[r2SCAN + harmonic transition-state theory] TiTaN₂ [I4₁/amd, no. 141], migration of the O interstitial, via kick-out of N by O, along the fastest direction [001], p(H₂O) = p(H₂) = 1 bar, assuming a dilute solution and no compound formation (remark: not checked against measurements; the real crystal is probably full of vacancies, unlike this ideal one; one saddle of the network is mostly a move of host atoms, with an assumed prefactor): log10 P (permeability in atoms/m/s, T = 100 °C) = -35.2, log10 P (permeability in atoms/m/s, T = 400 °C) = -10.6, log10 P (permeability in atoms/m/s, T = 800 °C) = 0.9
[r2SCAN + harmonic transition-state theory] Ti2AlN [P63/mmc], C migration by the interstitial mechanism, at rest C takes a site of N and pushes that atom out, in the fastest direction, within the (001) plane, under 1 bar each of CH4 and H2, as if the solution stayed dilute and no compound formed (remark: not checked against measurements; the lowest interstitial has a host atom off its site, which may take a high barrier to reach; in the undisturbed crystal it would dissolve less, bind to vacancies more strongly and perhaps move faster; reaching this path from the most stable site may cost more; beyond the dilute limit, so only a formal value): log10 P (permeability in atoms/m/s, T = 800 °C) = 13.0